Mo4TcO14 in R-3m, no. 166 by r2SCAN+U → maximum atomic magnetic moment μ_max 0.90 μB, saturation magnetization 0.00 T, unsigned degree of spin polarisation at EF 0.00 %, ferromagnetic stabilization energy relative to the lowest competing magnetic order -130 meV per magnetic atom